LaSeF in P63/mmc, (10-11) surface, ending in half a plane of Se over F / r²SCAN / outer atoms move out from slab middle (Se) -0.19 Å
SrAgBiSe3 in P21/m, No. 11, (10-1) face, Sr termination above Se / r²SCAN+rVV10 / outer atoms move out from slab middle (Sr) -0.53 Å
Mg2PdGa2 in C2/m, No. 12, (001) face, MgGa termination above MgPd / r²SCAN / outer atoms move out from slab middle (Mg) -0.14 Å / outer atoms move out from slab middle (Ga) -0.07 Å
α-Zn2V2O7 in C2/c, No. 15, (11-1) face, O termination above O and ZnO / r²SCAN / outer atoms move out from slab middle (O) -0.02 Å
Ba5Si3 in P4/ncc, (100) surface, ending in Ba over Ba and Si / r²SCAN / outer atoms move out from slab middle (Ba) -0.75 Å
Rh2FeSb in I4/mmm, No. 139, (112) face, Rh2FeSb termination above Rh2FeSb / r²SCAN / outer atoms move out from slab middle (Fe) -0.03 Å / outer atoms move out from slab middle (Rh) -0.18 Å / outer atoms move out from slab middle (Sb) 0.26 Å
FeCoGe4 in Cmmm, No. 65, (110) face, half a layer of Co termination above Ge / r²SCAN / outer atoms move out from slab middle (Co) -0.17 Å
ZrTi2Al4 in I4/mmm, No. 139, (100) face, 2 Al termination above ZrTi2 / r²SCAN / outer atoms move out from slab middle (Al) -0.02 Å